We ran r²SCAN molecular dynamics on the recoil ejection of GeCl from the surface of initially bare Ge(100), with buckled dimers (p(2×2)), then modified (added HCl: 3.1 per nm²) (kick along the outward normal to the group GeCl as a whole, which has 3 Ge-Ge bonds to the surface and whose Ge lies 2.03 Å below the highest atom, 1.28 nm² cell at 0 K, one trajectory after a recoil of 6.964 eV) and found that its GeCl displacement along the outward normal at t = 161.39 fs is 3.50 Å, its GeCl displacement along the outward normal at t = 200.99 fs is 4.00 Å and its GeCl displacement along the outward normal at t = 247.19 fs is 4.52 Å.